Calculations on Rh on Be's site in wurtzite BeO (P63mc) with DFT (r2SCAN) yield a net atomic charge of Rh from Bader analysis, defect charge state +3 of 1.72 e, a net atomic charge of Rh from Bader analysis, defect charge state +2 of 1.53 e, a net atomic charge of Rh from Bader analysis, defect charge state +1 of 1.29 e, a net atomic charge of Rh from Bader analysis, defect charge state 0 of 1.01 e, a net atomic charge of Rh from Bader analysis, defect charge state -1 of 0.54 e and a net atomic charge of Rh from Bader analysis, defect charge state -2 of -0.09 e.
Calculations on an O atom (neighbours Ga at 1.81 Å (which has 4 O), In at 2.13 Å (6 O), In at 2.20 Å (5 O), In at 2.63 Å (5 O); 2.5 Å from the defect) at an O vacancy (charge 0; the missing O was bonded to 2 In and 1 Ga; nearest metals Ga at 1.5 Å, In at 1.8 Å, In at 2.4 Å, Zn at 3.2 Å and Zn at 3.2 Å) in amorphous InGaZnO4 (cooled at 3 K/ps) (1 eV broadening, energy scale calibrated to ZnO's measured peak) with r²SCAN with half a core hole (remark: not checked against measurements; a learned potential made the glass) yield an O K-edge absorption intensity at the top of peak 1 of 4 (as a cross section) of 0.92 Mb, an O K-edge XANES peak height (absolute cross section, 2nd of 4 peaks) of 0.89 Mb, an O K-edge absorption cross section at the 3rd of 4 peaks of 0.75 Mb and a peak absorption cross section σ<sub>peak</sub> at the oxygen K edge (4th peak out of 4) of 0.80 Mb.
With r²SCAN+rVV10 with HSE06 band edges, we obtain for Ru on Ge's site in cristobalite-like GeSe2 (I-42d) (remark: less sure for a partly filled d or f shell; a lower state may be missing; a charge may not be stable) a (−1/−2) defect level above the top of the valence band of 1.93 eV, a (−1/−2) defect level below the bottom of the conduction band of 0.45 eV, a (−2/−3) defect level above the top of the valence band of 2.07 eV and a (−2/−3) defect level below the bottom of the conduction band of 0.31 eV.
With DD-RSH-CAM, we obtain for the Ru<sub>Ga</sub> defect in ordered Ga<sub>0.5</sub>Al<sub>0.5</sub>Sb (P-4m2) (an ordered alloy) (remark: a charge may not be stable) a lowest stable charge state q of -2 e.
Calculations on Co substituting for Al at the coincidence interface of RhAl(110) with O-terminated α-quartz SiO2(0001) (most stable site, one solute atom per 1.25 nm², matched at 10:6 surface cells, rotated by 0°, SiO2 strained by 0.9% and -1.1%) with DFT (r2SCAN) (remark: an idealized interface, with no sites tried inside the SiO2; the partner has distorted) yield a minimum Co-Rh distance from the solute of 2.47 Å, a minimum Co-Al distance from the solute of 2.90 Å, a Bader charge of the Co solute of 0.45 e, a Hirshfeld magnetic moment on the Co solute atom of 2.17 μB and a Co solute Voronoi volume of 13.1 Å^3.
Calculations on H_i in a-In-W-O (In:W = 14:1) (mean over sites) with DD-PBE0 (remark: a learned potential made the glass; not checked against measurements) yield a lowest single-step proton hopping barrier between O atoms, charge state +1 of 0.60 eV.
With rev-vdW-DF2, we obtain for MoO<sub>2</sub>Cl<sub>2</sub>* → MoO<sub>2</sub>Cl* + Cl* on Mo(321) precovered with 12.6 NH/nm² (1.11 nm² cell) (remark: this method missed its lab check on clean surfaces' barriers; the saddle has no imaginary mode on a rigid slab) a saddle-point energy with respect to the gaseous reactant of -3.43 eV.
Calculations on the elementary step SiH<sub>2</sub>Cl<sub>2</sub>* → SiH<sub>2</sub>Cl* + Cl* at the Co/Si-terminated (110) surface of CoSi<sub>2</sub> with rev-vdW-DF2 (remark: it probably has a faster way to split) yield a length of the breaking Cl-Si bond in the transition state of 2.20 Å, a magnitude of the imaginary frequency at the transition state in the rigid-slab approximation of 57 1/cm, a transition-state net Bader charge of the adsorbate of -0.23 e and a zero-point energy correction to the forward activation energy of -0.03 eV.
With HISS, we obtain for the (C<sub>Si</sub>–V<sub>O</sub>) defect complex in low quartz (silica) (net spin 0 μB at charge -2 and 1 μB at charge -3, in a metastable form at charge -2) (remark: it has rearranged away from the named sites; an unsure charge correction; such values missed their lab check) a vertical optical ionization energy, electron to the conduction band, initial charge state -3 of 3.42 eV and a vertical transition energy for radiative hole capture, initial charge state -3 of 5.55 eV.
With DFT (r2SCAN), we obtain for an O atom (bonded to 4 Ga; 2.59 Å from the defect) at an O vacancy holding two H (charge +2; as one H on metal and a hydroxyl; the missing O was bonded to 2 Ga and 1 Zn; nearest metals Ga at 1.8 Å, Ga at 1.9 Å, Zn at 2.6 Å, Ga at 2.9 Å and Ga at 3.7 Å) in amorphous In-Ga-Zn-O (In:Ga:Zn = 1:4:1) (remark: not checked against measurements; a learned potential made the glass; without the cell's charged background, about 0.2 eV higher per unit of positive charge; with the core hole its sign may differ) an initial-state O 1s core-level binding energy shift relative to the O average in the defect-free film of 1.03 eV and an initial-state chemical shift of the O 1s XPS binding energy from the same atom's defect-free value of 0.25 eV.
Calculations on Ca on Y's site next to F on O's site in cubic Y2O3 (Ia-3) (charge -1, spin 1/2, on the Y site with 6 O at a mean 2.28 Å, about C1 symmetry, nucleus: F with 1 Ca at 2.30 Å and 3 Y at 2.34 to 2.42 Å, part of the defect, 2.34 Å from the atom with the most spin) with hybrid DFT (HSE06) yield a spin-up minus spin-down electron count in the atom's Voronoi cell of 0.092 electrons, a s contribution to the site's PAW-sphere spin magnetisation of 0.002 electrons and a site-projected net spin of p character (PAW sphere) of 0.012 electrons.
Calculations on an O atom (bonded to 2 Ga and 1 Zn; 3.86 Å from the defect) at interstitial H (charge +1; as a hydroxyl; nearest metals Zn at 2.3 Å, Zn at 2.4 Å, Zn at 2.4 Å, Zn at 2.6 Å and Ga at 3.6 Å) in amorphous ternary oxide containing gallium and zinc in a mole ratio of 1 to 1 with HSE06 on r²SCAN geometries (remark: such values missed their lab check; a learned potential made the glass) yield a ¹⁷O quadrupolar coupling constant C_Q of 5.93 MHz.
Calculations on a C atom (in C4H12NSi; bonded to 3 H and Si) of reacted SiMe3(NMe2) (split into C4H12NSi (on Ta), CH2 (on Ta) and H (on Ta)) on bare θ-TaN(0001), ending in Ta (coverage 1.12 per nm²) with r²SCAN on r²SCAN+rVV10 geometries (remark: the surface is metastable, as it has a lower form; other products may be lower) yield a Bader effective charge of carbon in the ground state of -0.73 e, a q<sub>Bader</sub>(C) with the core hole (hole charge included) of -1.39 e and a Bader electrons gained by the adsorbate upon core-hole creation (overestimates the charge transfer) of 0.65.
With DFT (r2SCAN), we obtain for an In atom (bonded to 6 O; 3.92 Å from the defect) at an O vacancy (charge +2; the missing O was bonded to 3 Ga; nearest metals Ga at 2.1 Å, Ga at 2.3 Å, Ga at 2.7 Å, Ga at 2.7 Å and Ga at 3.8 Å) in amorphous ternary oxide containing indium and gallium in a mole ratio of 1 to 5 (remark: not checked against measurements; a learned potential made the glass; without the cell's charged background, about 0.2 eV higher per unit of positive charge; with the core hole its sign may differ) an initial-state In 1s core-level binding energy shift relative to the In average in the defect-free film of -0.20 eV and an initial-state chemical shift of the In 1s XPS binding energy from the same atom's defect-free value of 0.46 eV.
With PBEsol + Kubo-Greenwood, we obtain for randomly placed O atoms on N sites in Ta2N (P-3m1) (6.1 per 100 lattice sites, or 18% of the N sites, atoms at rest, averaged over directions) (remark: the extrapolation to zero broadening is over 20% unsure) a ρ<sub>res</sub> of 20.1 uOhm cm and a residual resistivity per unit defect concentration of 3.3 μΩ cm per % of sites.
With ωB97M-V/SMD//B3LYP-D4, we obtain for the oxidation of the Si–Ge bond in the SiGe cluster model SiF<sub>3</sub>-Ge(GeH<sub>3</sub>)<sub>3</sub> by HO<sub>2</sub>⁻ in water (3 further explicit waters, etchant at 1 mol/L, multistep oxidation) (remark: this method missed its lab check; the change with temperature is unreliable; another path, with a much lower barrier, may be taken instead; ωB97M-V's barriers for Ge and SiGe are far above those from measured etch rates) a maximum Gibbs energy rise from the reactants or any minimum to a later transition state at 80 °C of 36.5 kJ mol⁻¹ and a lg(k/s⁻¹) per bond from Eyring theory at 80 °C and c(etchant) = 1 mol/L of 7.5.
Calculations on a Ga atom (bonded to 4 O; 2.81 Å from the defect) at interstitial H (charge +1; as a hydroxyl; nearest metals Ga at 2.4 Å, Ga at 2.4 Å, Ga at 2.8 Å, Ga at 3.0 Å and Ga at 3.3 Å) in Ga<sub>2</sub>O<sub>3</sub> with an amorphous structure with LAK on r²SCAN geometries (remark: such values missed their lab check; a learned potential made the glass; the sign means little, as η is near 1) yield a ⁷¹Ga quadrupole coupling C_Q (eQV_zz/h) of -7.3 MHz.
Calculations on an extra Re atom in amorphous TiSi (relaxed from the largest voids, mean over sites) with PBEsol on r²SCAN geometries (remark: not checked against measurements; a learned potential made the glass) yield a solution energy relative to bulk Re of 0.10 eV.
Calculations on a surface Hf atom (bonded to H and 6 O; 1.1 Å below the adsorbate-free surface's top heavy atom) beside reacted trisilylamine (split into H8NSi3 (on Hf and O) and H (on Hf)) on bare monoclinic HfO2(001) (coverage 0.95 per nm²) with PBEsol ΔSCF on r²SCAN+rVV10 geometries (remark: its lab check passed, but had no case like this; the surface is metastable, as it has a lower form; its calibration, in a metal, may not carry over; other products may be lower; less sure for a transition metal in a compound) yield a binding energy E<sub>b</sub> of the hafnium 4f7/2 level with respect to the vacuum level of the surface without adsorbates (calibrated to one measured line) of 21.75 eV.
With HSE06+D3(BJ), we obtain for near-interface V_O, amorphous SiO<sub>2</sub> on 1L MoS<sub>2</sub> (3.2 Å into the amorphous SiO2 from interface 2, at a site bonded to 2 Si, Fermi level at the VBM of monolayer MoS2, against O2 molecules) (remark: one site in one model; not converged with the cell's size; not checked against measurements) a formation energy of the +2 charge state of 6.95 eV.
Calculations on the reaction CH<sub>3</sub>CH<sub>2</sub>I* → CH<sub>3</sub>CHI* + H* on Ru(0001) precovered with 1.3 DMPD per nm² (1.59 nm² cell, dmpd: 2,4-dimethylpentadienyl) with rev-vdW-DF2 (remark: this method missed its lab check on clean surfaces' barriers; only an estimate, as no saddle converged; further bonds break past the saddle) yield an E<sub>a</sub> from the adsorbed reactant of 0.92 eV and an E<sub>a</sub> of the reverse step, with the products adsorbed apart as the reference of 0.92 eV.
Calculations on Si(OH)<sub>3</sub>-OH + OH⁻ in water (Si-O bond cleavage) (6 further explicit waters, etchant at 1 mol/L, associative path) with B3LYP-D4/C-PCM (remark: this method missed its lab check) yield a free energy rise between the two structures that determine the ωB97M-V barrier (25 °C) of 71.3 kJ mol⁻¹.
Calculations on an O atom (bonded to 1 Ga and 2 Zn; 3.59 Å from the defect) at an O vacancy holding one H (charge -1; as H on metal; the missing O was bonded to 1 Ga and 3 Zn; nearest metals Zn at 1.8 Å, Zn at 1.9 Å, Zn at 1.9 Å, Ga at 2.3 Å and Zn at 3.2 Å) in amorphous ternary oxide containing gallium and zinc in a mole ratio of 1 to 2 with LAK on r²SCAN geometries (remark: such values missed their lab check; a learned potential made the glass; metals trap two of the electrons, and in HSE06 such forms are almost never as stable as charge +1; the sign means little, as η is near 1) yield a ¹⁷O quadrupolar coupling constant C_Q of 3.44 MHz.
Calculations on near-interfacial V_O in an amorphous Al<sub>2</sub>O<sub>3</sub>/SiO<sub>2</sub> bilayer, both layers amorphous (0.5 Å into the amorphous SiO2 from interface 1) with hybrid DFT (HSE06) (remark: one site in one model; a metastable level; this method missed its lab check) yield a trap energy E<sub>T</sub> − E<sub>V</sub> for the +1/0 transition, with respect to the a-Al<sub>2</sub>O<sub>3</sub> valence band of 1.44 eV.
Calculations on substitutional Be on the Pd site in amorphous Pd<sub>80</sub>Si<sub>20</sub> (mean over sites) with RPBE on r²SCAN geometries (remark: not checked against measurements; a learned potential made the glass) yield a substitutional defect formation energy (bulk Be and bulk Pd reservoirs) of 0.01 eV.
With hybrid DFT (HSE06), we obtain for the (Be<sub>Al</sub>–H<sub>i</sub>) defect complex in wurtzite aluminum nitride (in its lowest form at each charge) (remark: not checked against measurements) a lowest eigenvalue of the elastic dipole tensor in charge state 0 (positive for lattice expansion) of -3.5 eV, a median of the three elastic dipole tensor eigenvalues for the defect with charge 0 (positive when the crystal tends to expand) of -3.5 eV and a highest principal component of the elastic dipole tensor, P<sub>max</sub> (charge state 0, positive for expansion of the host) of 5.7 eV.
With DFT (PBEsol), we obtain for B at the Σ5 (310)[001] symmetric tilt grain boundary in bcc W (1.26 solute atoms per nm²) (remark: the same calculation in r2SCAN missed its lab check) an impurity segregation energy at its preferred segregation site, relative to its preferred site in bulk tungsten (negative if bound) of -4.24 eV.
Calculations on vacancy-assisted W migration in AlMo<sub>3</sub> (Pm-3n) (on Mo's site, paired with a vacancy of Mo) with DFT (r2SCAN) (remark: not checked against measurements; activation energies built on it missed their lab check) yield a migration energy along [100] of 3.53 eV, an upper bound on the 3D migration barrier of 3.70 eV and a highest transition-state energy among the impurity hops, referenced to the ground-state impurity–vacancy complex of 3.53 eV.
Calculations on the reaction Sn* + 4 F* + Htfac(g) → Sn vacancy + SnF3(tfac)(g) + HF(g) (tfac = trifluoroacetylacetonate) at a top Sn atom (originally bonded to 5 O and 1 F) on fluorinated rutile SnO<sub>2</sub>(110) (9.3 F/nm²) (1.29 nm² cell) with rev-vdW-DF2//r²SCAN+rVV10 (remark: r2SCAN+rVV10 missed its lab check on which materials etch; sensitive to the slab's thickness) yield an energy of the overall reaction per atom removed of 4.50 eV.
Calculations on AlTi<sub>2</sub>N (P6<sub>3</sub>/mmc) (MAX-phase structure, in tension along [2-1-10], other stresses relaxed) with DFT (r2SCAN) yield a transverse strain perpendicular to the loading direction and to [0001] at 15% tensile strain of -1.9 % and a transverse strain perpendicular to the loading direction and to [0001] at 17.5% tensile strain of -2.4 %.
Calculations on a Zn atom (bonded to 5 O at 1.95 to 2.50 Å) in amorphous In-Ga-Zn-O (In:Ga:Zn = 2:1:3) (defect-free, quenched sample 4) with HSE06 on r²SCAN geometries (remark: such values missed their lab check; a learned potential made the glass) yield a ⁶⁷Zn NQCC (C_Q) of 18.0 MHz.
Calculations on the gas-phase dissociative electron attachment e⁻ + YH(OiPr)2 → Y(OiPr)2 + H⁻ with r²SCAN-D4//ωB97X-D3(BJ) (remark: not checked against measurements) yield a thermochemical threshold at 0 K of 2.10 eV.